{"compound": "pristine surface of amorphous InGaZnO4", "system": "surface Ga atom (bonded to H and 3 O; 1.8 Å below the adsorbate-free surface's top heavy atom) beside reacted SiH4 (split into SiH3 (on O) and H (on Ga)), adsorbate coverage of 0.86 per nm²", "method": "r²SCAN ΔSCF on r²SCAN+rVV10 geometries", "remark": "its lab check passed, but had no case like this; one small patch, and a learned potential made the glass; other products may be lower", "Ga 2p3/2 relative binding energy (substrate line set to zero) [eV]": 0.02, "Ga 2p3/2 XPS shift due to initial-state effects, measured from the substrate's own peak [eV]": -0.12, "final-state contribution to the Ga 2p3/2 core-level shift relative to the substrate peak [eV]": 0.14}